r2SCAN+rVV10 run on CO2 adsorbed on bare hexagonal La2O3(0001), coverage 0.83 per nm², intact (remark: a bond of the surface opens) finished: shortest bond length between an C atom of the adsorbate and an La atom of the surface = 2.89 angstrom, shortest bond length between an O atom of the adsorbate and an La atom of the surface = 2.59 angstrom, shortest bond length between an C atom of the adsorbate and an O atom of the surface = 1.29 angstrom, largest change in C–O bond distance upon adsorption = 0.129 angstrom